Computed values

Task: estimate the PBE result for an ultrathin sheet of ordered InTe<sub>0.5</sub>Se<sub>0.5</sub>.
Answer: mixing enthalpy ΔH<sub>mix</sub> with respect to InSe and InTe in the same 2D structure 2.117 meV atom⁻¹